DFT results

At the r²SCAN+rVV10 level, a 3-layer stack of α-In2Se3-type In2S3 (fourfold side down) in AbBcA BaAcB AbBcA stacking (stacking listed bottom to top, anions in uppercase) (remark: not checked against measurements; rough, as the gap is nearly or fully closed) shows a layer 2 contribution to the CBM (layers counted from the bottom) of 0.00 % and a layer 3 contribution to the CBM (layers counted from the bottom) of 100 %.